Computed values

compound  symmetry  system  method  remark  defect formation enthalpy ΔHf [eV]
MgAu5Ag2  C2/m, no. 12  neutral antisite silver on the magnesium sublattice, 32-atom supercell, referenced to the pure elements  r²SCAN+SOC  doubtful: it includes the strain energy of another functional's geometry  1.46